{"compound": "In5IrYb", "space_group": "#123", "method": "r2SCAN", "plasma frequency [eV]": 4.40, "√⟨v_F²⟩ [×10⁵ m/s]": 6.78, "product of resistivity and mean free path [×10⁻¹⁶ Ω m²]": 18.0, "minimum plasma frequency [eV]": 3.98, "largest intraband plasma frequency [eV]": 4.60, "ρλ along the most favorable axis [×10⁻¹⁶ Ω m²]": 16.5}
{"compound": "Al2ZnRh4Sc", "space_group": "#123", "method": "r2SCAN", "plasma frequency [eV]": 4.02, "√⟨v_F²⟩ [×10⁵ m/s]": 6.75, "product of resistivity and mean free path [×10⁻¹⁶ Ω m²]": 23.4, "minimum plasma frequency [eV]": 3.98, "largest intraband plasma frequency [eV]": 4.09, "ρλ along the most favorable axis [×10⁻¹⁶ Ω m²]": 21.9}
{"compound": "RhRuSc2", "space_group": "#225", "method": "r2SCAN", "plasma frequency [eV]": 6.46, "√⟨v_F²⟩ [×10⁵ m/s]": 7.61, "product of resistivity and mean free path [×10⁻¹⁶ Ω m²]": 9.28}
{"compound": "Ta5CuS", "space_group": "F-43m", "method": "r2SCAN", "plasma frequency [eV]": 1.47, "√⟨v_F²⟩ [×10⁵ m/s]": 2.00, "product of resistivity and mean free path [×10⁻¹⁶ Ω m²]": 47.2}
{"compound": "Pd9La2Ca", "space_group": "#123", "method": "r2SCAN", "plasma frequency [eV]": 3.91, "√⟨v_F²⟩ [×10⁵ m/s]": 5.76, "product of resistivity and mean free path [×10⁻¹⁶ Ω m²]": 19.5, "minimum plasma frequency [eV]": 3.73, "largest intraband plasma frequency [eV]": 4.00, "ρλ along the most favorable axis [×10⁻¹⁶ Ω m²]": 18.5}
{"compound": "PdNiY3", "space_group": "#12", "method": "r2SCAN", "plasma frequency [eV]": 2.41, "√⟨v_F²⟩ [×10⁵ m/s]": 2.62, "product of resistivity and mean free path [×10⁻¹⁶ Ω m²]": 23.7, "minimum plasma frequency [eV]": 1.91, "largest intraband plasma frequency [eV]": 2.71, "ρλ along the most favorable axis [×10⁻¹⁶ Ω m²]": 18.6}
{"compound": "Ti2MnTe4", "space_group": "#12", "method": "r2SCAN", "plasma frequency [eV]": 1.25, "√⟨v_F²⟩ [×10⁵ m/s]": 2.59, "product of resistivity and mean free path [×10⁻¹⁶ Ω m²]": 91.9, "minimum plasma frequency [eV]": 0.99, "largest intraband plasma frequency [eV]": 1.39, "ρλ along the most favorable axis [×10⁻¹⁶ Ω m²]": 75.7}
{"compound": "Sn2BiLiSe4", "space_group": "#10", "method": "r2SCAN+rVV10", "plasma frequency [eV]": 0.67, "√⟨v_F²⟩ [×10⁵ m/s]": 3.79, "product of resistivity and mean free path [×10⁻¹⁶ Ω m²]": 514, "minimum plasma frequency [eV]": 0.54, "largest intraband plasma frequency [eV]": 0.77, "ρλ along the most favorable axis [×10⁻¹⁶ Ω m²]": 434}
{"compound": "Mg6Ca", "space_group": "#62", "method": "r2SCAN", "plasma frequency [eV]": 3.29, "√⟨v_F²⟩ [×10⁵ m/s]": 5.41, "product of resistivity and mean free path [×10⁻¹⁶ Ω m²]": 26.5, "minimum plasma frequency [eV]": 2.90, "largest intraband plasma frequency [eV]": 3.73, "ρλ along the most favorable axis [×10⁻¹⁶ Ω m²]": 21.7}
{"compound": "Zn3Ta4Y2N3", "space_group": "#15", "method": "r2SCAN", "plasma frequency [eV]": 2.14, "√⟨v_F²⟩ [×10⁵ m/s]": 2.41, "product of resistivity and mean free path [×10⁻¹⁶ Ω m²]": 27.9, "minimum plasma frequency [eV]": 2.06, "largest intraband plasma frequency [eV]": 2.25, "ρλ along the most favorable axis [×10⁻¹⁶ Ω m²]": 25.8}
{"compound": "ZnPd4", "space_group": "#166", "method": "r2SCAN", "plasma frequency [eV]": 5.76, "√⟨v_F²⟩ [×10⁵ m/s]": 5.30, "product of resistivity and mean free path [×10⁻¹⁶ Ω m²]": 9.18, "minimum plasma frequency [eV]": 4.95, "largest intraband plasma frequency [eV]": 6.12, "ρλ along the most favorable axis [×10⁻¹⁶ Ω m²]": 7.46}
{"compound": "Ni6PdAl", "space_group": "P4/mmm", "method": "r2SCAN", "plasma frequency [eV]": 5.27, "√⟨v_F²⟩ [×10⁵ m/s]": 3.57, "product of resistivity and mean free path [×10⁻¹⁶ Ω m²]": 8.43, "minimum plasma frequency [eV]": 5.05, "largest intraband plasma frequency [eV]": 5.38, "ρλ along the most favorable axis [×10⁻¹⁶ Ω m²]": 7.66}
{"compound": "Sc3Ag4Ga2", "space_group": "C2/m", "method": "r2SCAN", "plasma frequency [eV]": 4.08, "√⟨v_F²⟩ [×10⁵ m/s]": 4.56, "product of resistivity and mean free path [×10⁻¹⁶ Ω m²]": 14.6, "minimum plasma frequency [eV]": 3.34, "largest intraband plasma frequency [eV]": 4.92, "ρλ along the most favorable axis [×10⁻¹⁶ Ω m²]": 10.3}
{"compound": "Sr2Rh4Sn3Sb", "space_group": "P-4m2", "method": "r2SCAN", "plasma frequency [eV]": 3.49, "√⟨v_F²⟩ [×10⁵ m/s]": 4.54, "product of resistivity and mean free path [×10⁻¹⁶ Ω m²]": 19.8, "minimum plasma frequency [eV]": 2.13, "largest intraband plasma frequency [eV]": 4.01, "ρλ along the most favorable axis [×10⁻¹⁶ Ω m²]": 15.0}
{"compound": "ThAgSn", "space_group": "P63/mmc", "method": "r2SCAN", "plasma frequency [eV]": 2.84, "√⟨v_F²⟩ [×10⁵ m/s]": 3.86, "product of resistivity and mean free path [×10⁻¹⁶ Ω m²]": 24.4, "minimum plasma frequency [eV]": 2.16, "largest intraband plasma frequency [eV]": 3.86, "ρλ along the most favorable axis [×10⁻¹⁶ Ω m²]": 13.0}
{"compound": "Ga2Cu2PtPdTi2", "space_group": "#115", "method": "r2SCAN", "plasma frequency [eV]": 2.59, "√⟨v_F²⟩ [×10⁵ m/s]": 2.98, "product of resistivity and mean free path [×10⁻¹⁶ Ω m²]": 23.3, "minimum plasma frequency [eV]": 2.52, "largest intraband plasma frequency [eV]": 2.63, "ρλ along the most favorable axis [×10⁻¹⁶ Ω m²]": 22.3}
{"compound": "MnCaN3", "space_group": "#63", "method": "r2SCAN", "plasma frequency [eV]": 2.30, "√⟨v_F²⟩ [×10⁵ m/s]": 2.94, "product of resistivity and mean free path [×10⁻¹⁶ Ω m²]": 28.8, "minimum plasma frequency [eV]": 0.96, "largest intraband plasma frequency [eV]": 3.26, "ρλ along the most favorable axis [×10⁻¹⁶ Ω m²]": 14.5}
{"compound": "TaPtCu", "space_group": "Imm2", "method": "r2SCAN", "plasma frequency [eV]": 5.35, "√⟨v_F²⟩ [×10⁵ m/s]": 6.33, "product of resistivity and mean free path [×10⁻¹⁶ Ω m²]": 11.3, "minimum plasma frequency [eV]": 3.29, "largest intraband plasma frequency [eV]": 6.82, "ρλ along the most favorable axis [×10⁻¹⁶ Ω m²]": 7.35}
{"compound": "AlCuAu2", "space_group": "#12", "method": "r2SCAN", "plasma frequency [eV]": 7.75, "√⟨v_F²⟩ [×10⁵ m/s]": 11.6, "product of resistivity and mean free path [×10⁻¹⁶ Ω m²]": 9.87, "minimum plasma frequency [eV]": 7.13, "largest intraband plasma frequency [eV]": 8.25, "ρλ along the most favorable axis [×10⁻¹⁶ Ω m²]": 8.78}
{"compound": "SnBaSb2", "space_group": "#140", "method": "r2SCAN+rVV10", "plasma frequency [eV]": 1.54, "√⟨v_F²⟩ [×10⁵ m/s]": 4.51, "product of resistivity and mean free path [×10⁻¹⁶ Ω m²]": 102, "minimum plasma frequency [eV]": 1.43, "largest intraband plasma frequency [eV]": 1.75, "ρλ along the most favorable axis [×10⁻¹⁶ Ω m²]": 85.8}
{"compound": "Zr3MnSe6", "space_group": "#148", "method": "r2SCAN", "plasma frequency [eV]": 2.10, "√⟨v_F²⟩ [×10⁵ m/s]": 3.39, "product of resistivity and mean free path [×10⁻¹⁶ Ω m²]": 40.3, "minimum plasma frequency [eV]": 1.05, "largest intraband plasma frequency [eV]": 2.46, "ρλ along the most favorable axis [×10⁻¹⁶ Ω m²]": 29.7}
{"compound": "AuPtBaSb2", "space_group": "#11", "method": "r2SCAN+rVV10", "plasma frequency [eV]": 3.97, "√⟨v_F²⟩ [×10⁵ m/s]": 6.86, "product of resistivity and mean free path [×10⁻¹⁶ Ω m²]": 22.9, "minimum plasma frequency [eV]": 2.86, "largest intraband plasma frequency [eV]": 4.56, "ρλ along the most favorable axis [×10⁻¹⁶ Ω m²]": 17.7}
{"compound": "InTi2F8", "space_group": "Immm", "method": "r2SCAN+U", "plasma frequency [eV]": 1.09, "√⟨v_F²⟩ [×10⁵ m/s]": 2.17, "product of resistivity and mean free path [×10⁻¹⁶ Ω m²]": 90.3, "minimum plasma frequency [eV]": 0.09, "largest intraband plasma frequency [eV]": 1.87, "ρλ along the most favorable axis [×10⁻¹⁶ Ω m²]": 30.4}
{"compound": "InAu4Ba", "space_group": "#12", "method": "r2SCAN", "plasma frequency [eV]": 3.75, "√⟨v_F²⟩ [×10⁵ m/s]": 6.51, "product of resistivity and mean free path [×10⁻¹⁶ Ω m²]": 24.2, "minimum plasma frequency [eV]": 3.26, "largest intraband plasma frequency [eV]": 4.18, "ρλ along the most favorable axis [×10⁻¹⁶ Ω m²]": 20.4}